Calculated properties

bare Ru(0001), ordered monolayer of the amine C12H27N (R-NH2 → RNH2*, R = dodecyl)
functional: r2SCAN+rVV10 on rev-vdW-DF2 geometries
remark: this kind of calculation missed its lab check
surface density that minimises the energy per adsorbed molecule (3.97, 4.54 and 5.29 compared): 3.97 molecules/nm²

otherwise clean Si(001)-2×1, with its top layer of Ge, reaction BCl* → B* + Cl* (decomposition of an adsorbed fragment; the group's Cl moves to a surface Ge atom that is three or more bonds from its site) bridging neighbouring atoms of two dimers in one row (Ge and Ge), 2.36 nm² cell
functional: transition-state theory on rev-vdW-DF2//r2SCAN+rVV10
remark: r2SCAN+rVV10 missed its lab check on barriers; the surface rearranged as it relaxed
log10 of the rate coefficient for crossing the barrier, in s⁻¹, at 400 °C: 4.8
log10 of the rate coefficient for crossing the barrier, in s⁻¹, at 600 °C: 6.7
log10 of the rate coefficient for crossing the barrier, in s⁻¹, at 800 °C: 7.9
log10 of the rate coefficient for crossing the barrier, in s⁻¹, at 1000 °C: 8.7

gas-phase reaction Sn(Me-amd)2 + H2O → Sn(OH)(Me-amd) + HMe-amd, Me-amd: N,N'-dimethylacetamidinato
functional: PBE0-D3(BJ)
remark: not checked against measurements; the saddle lies below the separated products; the reactants first form a complex; the barrier from the reactants' complex may be much higher
enthalpy of activation, ΔH‡, at T = 298 K for a single step, with separated reactants as the zero of enthalpy: -26.9 kJ/mol
ΔS^‡ of the elementary step at 298 K and 1 bar, vs. separated reactants: -173 J/(mol K)

low-density amorphous structure of InGaZnO4 at 4.75 grams per cubic centimetre, In atom (with a share of the trapped electrons; neighbours O at 2.14, 2.18, 2.29 and 2.54 Å; nearest metal In at 2.86 Å; 1.94 Å from the defect) at an O vacancy (charge 0; the missing O was bonded to 3 In; nearest metals In at 1.9 Å, In at 2.1 Å, In at 2.4 Å, Ga at 3.3 Å and Ga at 3.6 Å)
functional: HSE06 on r2SCAN geometries
remark: such values missed their lab check, which had only other elements; a learned potential made the glass
¹¹⁵In quadrupole coupling C_Q (eQV_zz/h): -417 MHz
asymmetry parameter of the nuclear quadrupole interaction: 0.62

bare TiN(100) surface, ordered monolayer of the carboxylic acid C13H10O2 (R-COOH → RCOO* + ½ H2, R = biphenyl-4-yl)
functional: optB88-vdW on rev-vdW-DF2 geometries
remark: not checked against measurements; a small difference, which magnifies errors
reaction energy per additional molecule as coverage goes from 3.20 to 3.74 nm⁻² (negative if favourable): -3.6 eV
reaction energy per additional molecule as coverage goes from 3.74 to 4.48 nm⁻² (negative if favourable): -4.0 eV

fluorinated monoclinic ZrO2(-111), with 18.0 F per nm², etch step *ZrF4 + *O + HF(g) + HF(g) → *ZrF4-F + *O-H + HF(g) (HF splitting its H-F bond over ZrF4 and O, with a second HF as the proton's relay), at a site with one Zr that starts bonded to O at 1.97, O at 1.99, O at 2.24, F at 2.02, F at 2.07, F at 2.16 and F at 2.36 Å, 1.33 nm² cell
functional: rev-vdW-DF2//r2SCAN+rVV10
remark: not checked against measurements; the surface is metastable, as it has a lower form
co-adsorption energy of the two reactant molecules (negative if bound): -1.10 eV
relative energy of the separated products (separated reactants = 0): 0.56 eV
energy of the adsorbed products relative to the separated reactants: 0.09 eV
desorption energy of the gas-phase product: 0.46 eV

P diffusion into the Ir(111) surface, 1.7 P atoms/nm², from its most stable site on the surface to that 2.15 to 4.3 Å deep
functional: rev-vdW-DF2 + harmonic transition-state theory
remark: not checked against measurements; the saddle leads to a state with a displaced host atom
rate constant at 200 °C expressed as log₁₀(k/s⁻¹): -47.2
rate constant at 300 °C expressed as log₁₀(k/s⁻¹): -36.8
rate constant at 400 °C expressed as log₁₀(k/s⁻¹): -29.4

SiCl3I adsorbed on Si-terminated C49-TiSi2(021) (axes a < c < b)
functional: optB88-vdW//rev-vdW-DF2
remark: the same calculation in rev-vdW-DF2 missed its lab check on binding energies
harmonic Gibbs free energy of adsorption at 10 Pa and 200 °C: 0.73 eV
harmonic Gibbs free energy of adsorption at 10 Pa and 300 °C: 0.99 eV
harmonic Gibbs free energy of adsorption at 10 Pa and 400 °C: 1.24 eV

amorphous Al2O3 with 7.2 OH/nm², reaction O-H* + RuCpEt(CO)2 → O-Ru(C5H5)(CO)2* + C2H6 (RuCpEt(CO)2 = dicarbonyl(cyclopentadienyl)(ethyl)ruthenium), A = 1.11 nm², P = 10 Pa
functional: transition-state theory on HSE06-D3(BJ)//r2SCAN+rVV10
remark: r2SCAN+rVV10 missed its lab check on sticking probabilities; includes a surface proton's move; one patch of a glass that a learned potential made; the saddle may be that of another motion; the slab has a lower form; with estimated vibrations
log₁₀ of the net reaction rate per surface site (s⁻¹) at 150 °C, side reactions ignored: -11.4
log₁₀ of the net reaction rate per surface site (s⁻¹) at 250 °C, side reactions ignored: -9.6
log₁₀ of the net reaction rate per surface site (s⁻¹) at 350 °C, side reactions ignored: -8.3
log₁₀ of the net reaction rate per surface site (s⁻¹) at 450 °C, side reactions ignored: -7.4

reaction Ti(CH2)* → Ti* + CH2* on Al-terminated γ-TiAl(110)
functional: rev-vdW-DF2
remark: this method puts whole depositions too far uphill
reaction energy E_rxn, non-interacting separate adsorbates: 0.33 eV

the gas-phase dissociation CF3CF=CHF⁺ → CF3CFCH + F⁺, parent molecule: (Z)-1,2,3,3,3-pentafluoropropene
functional: ωB97M-V//ωB97X-D3(BJ)
remark: not checked against measurements
ΔE_diss(0 K): 12.29 eV

hafnium–lead neutral-atom pair in isolation, lowest electronic state found, relative to the separated-atom limit
functional: scalar-relativistic Hartree-Fock
remark: not checked against measurements
V(r = 1 Å): 340.9 eV
V(r = 1.1 Å): 220.5 eV

nitrogen diffusion along the Σ11 (113)[1-10] symmetric tilt grain boundary in face-centered cubic rhodium
functional: DFT (PBEsol)
remark: the same calculation in r2SCAN missed its lab check
segregation energy referenced to the solute's lowest-energy site in bulk Rh (negative values favor segregation): -0.48 eV

aqueous [Ta(C3H2O4)(OH)3(H2O)], octahedral, singlet, ligand bound by 2 carboxyl O; ligand, in any protonation state: malonate
functional: ωB97M-V/SMD//B3LYP-D4 with 12 explicit outer waters
total intrinsic atomic orbital (IAO) charge on the outer waters: 0.10 e

RhSi (rhodium monosilicide) (space group P2_13)
functional: PBEsol + non-self-consistent spin-orbit coupling on rescaled r2SCAN geometries
bulk N(EF): 0.131 states/(eV atom)

amorphous HfO2 with 6.7 OH/nm², butylamine adsorbed, surface cell area 1.19 nm²
functional: r2SCAN+rVV10
remark: not checked against measurements; one patch of a glass that a learned potential made
molecular adsorption energy, E(surface + molecule) − E(surface) − E(molecule): -1.50 eV